Calculated properties

Cl impurity at the Sigma 11 (332) symmetric tilt boundary about [1-10] in fcc Cu (substitutional at a Cu site 3.1 Å from the GB plane, one solute per 1.20 nm²) was studied in r²SCAN (remark: this method missed its lab check), where its E_seg relative to a substitutional site in bulk Cu (negative if bound) equals -0.48 eV.